Calculated properties

We ran DD-r²SCANH with spin-orbit coupling on SSe2Sn3 [Pnma, no. 62] and found that its DD-r2SCANH minimum direct gap minus fundamental gap is 0.21 eV.
We ran r²SCAN on Ag7ZnGa7ReTe4S12 [P1] and found that its theoretical E_gap is 0.4 eV.
We ran r²SCAN+rVV10 on AlCs4In3Te8 [Cc, no. 9] and found that its formation energy is -0.9 eV/atom.
We ran r²SCAN on Ag2O7Pd2 [Fd-3m, no. 227] and found that its volume is 11 A^3/atom.
We ran r²SCAN on Be3N4Nb2 [P6_3/mmc, no. 194] and found that its net spin moment is 0.0 μB per atom.
We ran r²SCAN on Cl15Li31MnO8Se [Cm, no. 8] and found that its calculated density is 2.23 g/cm^3, its formation energy ΔEcp relative to the most competing phases is 31 meV atom⁻¹ and its cohesive energy per atom is 3.70 eV/atom.
We ran r²SCAN on GaLiO4Zn2 [Pmn2_1, no. 31] and found that its formation energy is -1.9 eV/atom.
When AsGe2S2SeZr3 [Pmmn, no. 59] is calculated with r²SCAN, the volume is 18 A^3/atom.
When La2N2S2Ta [I4/mmm, no. 139] is calculated with r²SCAN, the calculated density is 7.22 g/cm^3, the formation energy ΔEcp relative to the most competing phases is 38 meV atom⁻¹, the cohesive energy per atom is 6.48 eV/atom and the N(EF) is 0.39 per eV per atom.
When Ag8Hg4Sn3MoTe8Se8 [C2] is calculated with r²SCAN+rVV10, the maximum local magnetic moment is 1.20 μ_B, the magnetization is 0.00 T and the energy advantage of parallel spin alignment over the best alternative arrangement is -18 meV per magnetic atom.
We ran r²SCAN on A15 AlNb3 and found that its net spin moment is 0.0 μB per atom.
We ran r²SCAN+rVV10 on an AlN(001) slab [P4/nmm, no. 129] and found that its semi-local DFT electron affinity (EA) is 2.71 eV and its E_vac − E_VBM (semilocal DFT) is 6.43 eV. Measurements on AlN (P63mc) find an ionisation energy of 9.5 eV (air-exposed epitaxial film, unchanged after sputter and anneal, synchrotron ARUPS). Measurements on AlN (wurtzite, P63mc) find an electron affinity of 1.9 eV (298 K).